Q: What does HISS give for an O vacancy with added H and F near the interface of monoclinic HfO2(001) on amorphous SiO2 (0.7 Å into the monoclinic HfO2 from interface 1) (remark: one site in one model; not checked against measurements)?
A: The passivation reaction energy (negative if exothermic) exchanging atoms with H2 molecules and F2 molecules (Fermi level at mid-gap of monoclinic HfO2) is -5.61 eV and the passivation reaction energy (negative if exothermic) from HF (Fermi level at mid-gap of monoclinic HfO2) is -2.57 eV.

Q: What does r²SCAN give for a regular Si-Si bond with added H and F near the interface of Si4O5N2 on Si(001) (1.0 Å into the Si from interface 1) (remark: one site in one model; not checked against measurements)?
A: The passivation ΔE referenced to molecular H2 and F2, midgap Fermi level of Si, negative if exothermic is -4.07 eV and the passivation reaction energy (negative if exothermic) from HF (Fermi level at mid-gap of Si) is -1.26 eV.